DFT results

LuSi2NbO8 [I-4m2] by r²SCAN => formation enthalpy -3.2 eV atom⁻¹
Ti₃Au₂NiGaAl₂ [Amm2] by DFT-LDA (remark: doubtful: it includes the strain energy of another functional's geometry) => formation enthalpy -0.5 eV atom⁻¹
YTaN₂ [P6₃/mmc] by GGA-PBEsol => formation enthalpy -1.6 eV atom⁻¹
TlInSeBr₆ [I-4] by r2SCAN+rVV10 (remark: doubtful: it includes the strain energy of another functional's geometry) => formation enthalpy -0.7 eV atom⁻¹
Ni3PtAl8 [Pm-3m] by GGA-PBEsol => formation enthalpy -0.5 eV atom⁻¹
AgTaO₃ [R-3c] by GGA-PBEsol => formation enthalpy -2.0 eV atom⁻¹
CdScS₂ [R-3m] by r²SCAN => formation enthalpy -1.4 eV atom⁻¹
Ag₃Al₅ [Cmm2] by DFT-LDA (remark: doubtful: it includes the strain energy of another functional's geometry) => formation enthalpy 0.0 eV atom⁻¹